When a neutral Nb vacancy (site 3 of 4) in Nb7Mo [P4/mmm] (32-atom cell) is calculated with r²SCAN+SOC, the density of states within about 0.4 eV of the Fermi energy is 1.174 states/eV per atom. When Mn substituting for Ti in L12 TiIr3 [Pm-3m] (1 in 8) is calculated with DFT (r2SCAN), the density of states within about 0.4 eV of the Fermi energy is 0.750 states/eV per atom, the spin polarisation near the Fermi level is 9.68 %, the net spin magnetization integrated over the cell is 2.13 Bohr magnetons and the max. atomic spin moment m_s is 3.492 Bohr magnetons. We ran DFT (LDA) on the point defect Mn_{Ni} in cubic Ni3In [Pm-3m, cubic] (16.7% Mn) and found that its density of states within about 0.4 eV of the Fermi energy is 0.814 states/eV per atom, its spin polarisation near the Fermi level is -34.81 %, its net spin magnetization integrated over the cell is 4.916 Bohr magnetons and its max. atomic spin moment m_s is 3.468 Bohr magnetons. When the neutral point defect V_{Pd} in cubic LiPd2 [Fd-3m, cubic] (24-atom cell) is calculated with LAK, the density of states within about 0.4 eV of the Fermi energy is 0.540 states/eV per atom. We ran DFT (r2SCAN) on a neutral Y vacancy (8-fold site) in Y3PtZn2 [P-3m1] (36-atom cell) and found that its density of states within about 0.4 eV of the Fermi energy is 0.585 states/eV per atom. We ran DFT (r2SCAN) on tetragonal MgLa3In12 [P4/mmm, tetragonal] and found that its density of states within about 0.4 eV of the Fermi energy is 0.414 states/eV per atom. When monoclinic NbSnS2Se2 [C2/m, monoclinic] is calculated with rVV10, the density of states within about 0.4 eV of the Fermi energy is 0.362 states/eV per atom. We ran hybrid DFT (HSE06) on Mn substituting for Ti in Ti2TaSn [P42/mmc] (1 in 16) (remark: doubtful: the cells may be in different spin or electronic states, so their differences needn't come from the stated change) and found that its density of states within about 0.4 eV of the Fermi energy is 0.609 states/eV per atom and its net spin magnetization integrated over the cell is 13.45 Bohr magnetons.